Compound & Case & Functional & Remark & Thermochemical threshold energy at 0 K [eV] \\
\hline
gas-phase dissociative electron attachment e⁻ + Ta(NtBu)(NEtMe) → Ta(NtBu) + NEtMe⁻ & - & r²SCAN-D4//ωB97X-D3(BJ) & not checked against measurements & 3.24 \\
gas-phase dissociative electron attachment e⁻ + HfCp(OH)2 → HfCp(OH)⁻ + OH & - & ωB97M-V//ωB97X-D3(BJ) & not checked against measurements & 5.25 \\
gas-phase dissociative ionization e⁻ + NiF(dmap) → NiF + dmap⁺ (rearranged) + 2 e⁻ & dmap: 1-dimethylamino-2-propoxo & r²SCAN-D4//ωB97X-D3(BJ) & not checked against measurements; an electronic state is unsure & 9.83 \\
gas-phase dissociative electron attachment e⁻ + SiEt(OMe) → Si(OMe)⁻ + C2H5 & - & B2GP-PLYP-D3(BJ)//ωB97X-D3(BJ) & not checked against measurements & 2.48 \\
gas-phase ion-pair formation e⁻ + InMe(AsH3) → InMe⁻ + AsH3⁺ + e⁻ & - & CCSD(T)//ωB97X-D3(BJ) & not checked against measurements & 9.64 \\
the gas-phase dissociative electron attachment e⁻ + HfMe(OMe) → Hf(OMe) + CH3⁻ & - & r²SCAN-D4//ωB97X-D3(BJ) & not checked against measurements & 2.77 \\
gas-phase ion-pair formation e⁻ + Si(OMe)3(OCH2CF3) → Si(OMe)3⁺ + OCH2CF3⁻ + e⁻ & - & PBE0-D3(BJ)//ωB97X-D3(BJ) & not checked against measurements & 8.96 \\
the gas-phase dissociative electron attachment e⁻ + pyridazine → C4H3N2⁻ (SMILES [c]1ccnnc1) + H & - & PBE0-D3(BJ)//ωB97X-D3(BJ) & not checked against measurements & 2.94 \\
loss of F⁻ from IF6 on gas-phase electron attachment to leave neutral IF5 & - & CCSD(T)//ωB97X-D3(BJ) & not checked against measurements & -2.48 \\
gas-phase dissociative electron attachment e⁻ + SnMe3(NMe2) → SnMe3 + NMe2⁻ & - & r²SCAN-D4//ωB97X-D3(BJ) & not checked against measurements & 2.02 \\
the gas-phase dissociative electron attachment e⁻ + ZrCl3(NC4H8) → ZrCl3⁻ + NC4H8 & ligand: pyrrolidino & r²SCAN-D4//ωB97X-D3(BJ) & not checked against measurements; a ground state's spin is unsure & 2.36 \\
gas-phase electron-impact dissociative ionization e + GaCl3(AsH3) → GaCl2(AsH3)⁺ + Cl + 2e & - & PBE0-D3(BJ)//ωB97X-D3(BJ) & not checked against measurements & 11.02 \\
gas-phase negative ion formation via e⁻ + CF3CH2CHF2 → CHF2CHCF3⁻ + H & parent molecule: 1,1,1,3,3-pentafluoropropane & CCSD(T)//ωB97X-D3(BJ) & not checked against measurements & 2.11 \\
the gas-phase dissociative ionization e⁻ + MoOCl(NMe2) → MoO(NMe2)⁺ + Cl + 2 e⁻ & - & CCSD(T)//ωB97X-D3(BJ) & not checked against measurements; some of this molecule's thresholds have a large triples correction; a ground state's spin is unsure & 11.64 \\
gas-phase dissociative electron attachment e⁻ + SiMe3(NHMe) → SiMe3 + NHMe⁻ & - & B2GP-PLYP-D3(BJ)//ωB97X-D3(BJ) & not checked against measurements & 3.95 \\
dissociative electron ionisation of isolated SiCl(NH2) (products: SiCl, NH2⁺, 2 e⁻) & - & CCSD(T)//ωB97X-D3(BJ) & not checked against measurements & 15.61 \\